Computed values

- CoPdNi2Te6 (R3): PBEsol+SOC electronic DOS in a window of about ±0.4 eV centered on the Fermi energy 0.617 states/eV per atom